Simulation summary

Al2CuS4 in R3m, #160, sheet, 2 ML by vdW-DF-cx (remark: doubtful) → vacuum work function 6.92 eV
Nb2TiCN2(10-10) in P-3m1, #164, d_slab = 8.1 Å by LDA → vacuum work function 3.94 eV
CoAl5 in P2/m, (001) surface, 6.5 Å film by r2SCAN → vacuum work function 4.14 eV
WSi2, (101) film, thickness ≈ 9 Å, As substituted for the outermost Si by r2SCAN → vacuum work function 4.65 eV